orthorhombic RbHg2InTe4 (space group I222) was studied in DFT (PBEsol), where its formation energy equals -0.38 eV/atom.
trigonal Ag7Al2 (space group P-3m1) was studied in PET-OMat-S (machine-learned potential), where its formation energy equals -0.05 eV/atom.
LaTaSbO6 (space group P312) was studied in DFT (PBEsol), where its formation energy equals -2.58 eV/atom.
Within MACE-MPA-0 (machine-learned potential), monoclinic Ca2ScAgS4 (space group P2/m) is found to have a formation energy of -1.62 eV/atom.
monoclinic ordered ScP0.25As0.25Sb0.5 (space group P2/m) was studied in HSE06 hybrid DFT (remark: doubtful: it includes the strain energy of another functional's geometry), where its formation energy equals -1.36 eV/atom.
Zr3S2Se2Te2 (space group P3m1) was studied in rev-vdW-DF2, where its formation energy equals -1.32 eV/atom.
Within DFT-LDA, orthorhombic Mo3Rh4Ir (space group Cmm2) (remark: doubtful: it includes the strain energy of another functional's geometry) is found to have a formation energy of -0.14 eV/atom.
RuSe4 (space group C2/m) was studied in SCAN (remark: doubtful: it includes the strain energy of another functional's geometry), where its formation energy equals -0.16 eV/atom.